Simulation summary

We ran PBE on orthorhombic Cd2InO (Cmcm) and found that its mass density is 7.376 g/cm^3, its average distance from each atom to its closest neighbor is 2.579 Å, its lattice parameter along the a axis is 3.463 Å, its b-axis length is 19.60 Å, its c-axis lattice parameter is 4.718 Å and its average distance from the O site to its 6 nearest neighbors is 2.419 Å.